With CCSD(T)//ωB97X-D3(BJ), we obtain for dissociative electron attachment to gas-phase HfCl2(NH2)2 forming NH2⁻ and HfCl2(NH2) (remark: not checked against measurements) a thermochemical reaction threshold ΔE(0 K) of 3.86 eV. Calculations on an S atom (bonded to 3 Rh of the surface) of adsorbed atomic S on bare Rh(111) surface (coverage 1.01 per nm²) with PBEsol ΔSCF on r2SCAN+rVV10 geometries (remark: not checked against measurements) yield a S 2p3/2 binding energy shift relative to S bonded to 2 H in gas-phase H2S, with the work function of the adsorbate-free surface added of -3.14 eV. With CCSD(T)//ωB97X-D3(BJ), we obtain for the gas-phase dissociative electron attachment e⁻ + SeMe(NCO) → SeMe + NCO⁻ (remark: not checked against measurements) a thermochemical reaction threshold ΔE(0 K) of -0.96 eV. Calculations on a pair of neutral Fe and Se atoms in vacuum (lowest electronic state found, spin-unrestricted) with scalar-relativistic r2SCAN yield a ⟨S²⟩ at 0.6 Å of 2.01, a ⟨S²⟩ at 0.7 Å of 2.01, a ⟨S²⟩ at 0.8 Å of 0.00, a ⟨S²⟩ at 0.9 Å of 2.01, a ⟨S²⟩ at 1 Å of 2.17 and a ⟨S²⟩ at 1.1 Å of 2.01. With hybrid DFT (HSE06), we obtain for interstitial Ni in monoclinic HfO2 in P21/c (charge -1, spin 1/2, about C1 symmetry, nucleus: Ni with 3 O at 1.94 to 2.14 Å and 5 Hf at 2.56 to 2.71 Å, part of the defect and with the most spin) (remark: not checked against measurements; this charge is never the stable one) an eQV_zz/h for ⁶¹Ni of 39.1 MHz and an asymmetry parameter of the electric-field-gradient (EFG) tensor of 0.36. With RPBE//rev-vdW-DF2, we obtain for the reaction Hf(N(CH3)2)(Cp)* → Hf(Cp)* + N(CH3)2* on Si-terminated HfSi(210) (axes b < c < a) (remark: this method puts whole depositions too far uphill) a reaction energy E_rxn, non-interacting separate adsorbates of 0.74 eV. With r2SCAN+rVV10, we obtain for La/V co-substituted rutile TiO2 (1 La and 1 V per 8 f.u., each replacing one Ti) (lowest arrangement found, stress-free, space group P1, the ideal rutile cell's axes a ≤ b) (remark: this method missed its lab check; the rutile cell is partly reconstructed; the cell is polar, so this may be a frozen ferroelectric's response; undoped rutile TiO2 comes out much too soft) a soft-mode wavenumber along a of 244 1/cm, a b-axis soft-mode frequency of 66 1/cm, a soft TO mode frequency for E ∥ c of 109 1/cm, a fractional soft-mode contribution to ε_ion along a of 0.12, a fraction of the b-axis ionic permittivity due to the soft mode of 0.13 and a soft-mode fraction of the ionic dielectric constant along c of 0.27. Calculations on the reaction [C2H3O2]* + Mo(CO)6 → [C2H3O2]Mo(CO)5* + CO at a full inhibitor layer of acetic acid (bound by AcOH → C2H3O2* + ½ H2; 7.4 per nm²), less one molecule per cell, on pristine W(110) (1.48 nm² cell) with r2SCAN+rVV10 yield a length of the reacting Mo–O bond in the transition-state structure of 2.71 Å and a length of the reacting Mo–C bond in the transition-state structure of 2.80 Å.